bare (0001)-oriented β-Si3N4 surface, surface Si atom (bonded to 3 N, and to F of the adsorbate; 0.2 Å below the adsorbate-free surface's top heavy atom; one of 2 alike) beside reacted XeF2 (split into Xe (on Si) and 2 × F (on Si)), coverage = 0.67/nm2 by r²SCAN ΔSCF on r²SCAN+rVV10 geometries (remark: its lab check passed, but had no case like this; the surface is metastable, as it has a lower form; other products may be lower; functionals disagree widely) → Si 2p3/2 core ionization energy (relative to the vacuum level of the surface with no adsorbate, calibrated using one experimental peak) 107.07 eV, Si 2p3/2 BE shift from the substrate signal 0.27 eV, Si 2p3/2 initial-state shift vs. the substrate line 0.39 eV, final-state (screening) contribution to the Si 2p3/2 binding energy shift from the substrate line -0.12 eV